Li2MgCl4 [Cmmm], on the lattice of Li2MgBr4 by PBEsol+D3(BJ) => harmonic mean of the directional hole effective masses 2.856 m0
In3GaAs3Sb [#8] by PET-MAD-S 1.6+D3(BJ) (machine-learned potential) => θD from the mean sound velocity 233.3 K